[r²SCAN] Au₅Al₆O₁₂ (space group P2/m): average volume per atom = 11.3 Å3/atom
[r²SCAN+rVV10] Ca3NF3 (space group Pm-3m), (110) surface: surface energy per unit area = 0.96 J/m²
[r²SCAN+U] Rb2AgFeF6 (space group Fm-3m): site magnetic moment (max.) = 4.06 μ_B, magnetic polarization J = 0.00 T, energy advantage of parallel spin alignment over the best alternative arrangement = -7 meV per magnetic atom
[r²SCAN+U] Ni₆GeO₈ (space group Fm3̄m): magnetic moment per atom = 0.00 μB/atom